Computed values

At the r²SCAN+rVV10//rev-vdW-DF2 level, AlH3(N(CH3)3)* → AlH3* + N(CH3)3* on Al/Ni-terminated NiAl(110) (remark: the same calculation in rev-vdW-DF2 missed its lab check; only an estimate, as no saddle converged) shows an energy barrier for the surface reaction from the adsorbed initial state of 0.92 eV and an Ea,app (from the gas-phase reactant) of -1.43 eV. At the B3LYP-D4/C-PCM level, the transition state in the aqueous cleavage of the Hf-N bond of Hf(OH)3-NH2 (a cluster model of the oxidised surface of a nitride of Hf) by OH⁻ (3 further explicit waters, etchant at 1 mol/L, hydrolysis; at this point: Hf-N breaks) shows a Hf–N distance to the leaving group of 3.074 Å and an imaginary frequency magnitude of 98 cm⁻¹. At the r²SCAN+rVV10 level, the reaction Y* + 3 F* + 3 C2H6(g) → Y vacancy + Y(C2H5)3(g) + 3 HF(g) at a top Y atom (originally bonded to 8 F) on YF3 (010) (surface area of 1.66 nm² per cell) (remark: this method missed its lab check on which materials etch) shows a ΔE_overall per atom removed of 14.72 eV. According to LDA, hexagonal wurtzite GaN having Zn on 18.8% of its cation sites and compensating vacancies on 6.25% of its N sites (0 GPa, Ga39Zn9N45 quasirandom supercell, single configuration, one polar domain) (remark: not checked against measurements; the gap is narrow, which makes responses unsure) has an e33 piezoelectric coefficient of 0.85 C m⁻², an e31 piezoelectric coefficient of -0.48 C m⁻², an e15 piezoelectric coefficient of -0.30 C m⁻² and an effective piezoelectric stress coefficient e31,f of a clamped film of -0.73 C m⁻². According to CCSD(T)//ωB97X-D3(BJ), the capture of a free electron by vapor-phase Te(SiH3)2 with dissociation to Te(SiH3)⁻ + SiH3 (remark: not checked against measurements) has a thermochemical threshold at 0 K of 0.27 eV. According to r²SCAN ΔSCF on r²SCAN+rVV10 geometries, an O atom (in CH4O2S, which has no bond to the surface; bonded to H and S; donating an H bond to O) of reacted MeSO3H (split into CH4O2S (with no bond to the surface) and O (on Si)) on Si(100)-(2×1) slab with one OH at the same end of every dimer in a row and one H at the opposite end (adsorbed at an areal density of 0.85/nm²) (remark: its lab check passed, but had no case like this; other products may be lower) has an O 1s binding energy (referenced to the vacuum level of the adsorbate-free surface, calibrated to one measured line) of 537.15 eV. According to r²SCAN on r²SCAN+rVV10 geometries, an S atom (bonded to 2 O, and to Co of the surface) of intact adsorbed SO2 on (111)-oriented CoSi2 with a bare surface ending in the atomic planes Si, Co, Si (adsorbed at an areal density of 0.91/nm²) has a ground-state QTAIM charge of S of 1.21 e, a Bader charge of S with the core hole (hole charge included) of 0.79 e and an adsorbate's uptake of Bader electrons in response to core ionisation (overstates the charge transfer) of 0.79. According to r2SCAN, an adsorbed Cu atom on fcc-Cu(311) (unreconstructed surface) (remark: not checked against measurements) has a formation energy, with the bulk as the reference state of 0.23 eV.